According to r²SCAN, LaRhF7 (space group P21/c) has an energy above hull (E_hull) of 0.0 meV per atom, an E_coh of 4.66 eV atom⁻¹ and a crystal density of 4.42 g/cm³.
According to r²SCAN, AcPd3Au2 (space group P6/mmm) has an Ac 6d projected DOS at the Fermi level (states/eV per Ac atom) of 0.43, an Ac 5f projected DOS at the Fermi level (states/eV per Ac atom) of 0.055, a Pd 4d projected DOS at the Fermi level (states/eV per Pd atom) of 0.26 and an Au 5d projected DOS at the Fermi level (states/eV per Au atom) of 0.063.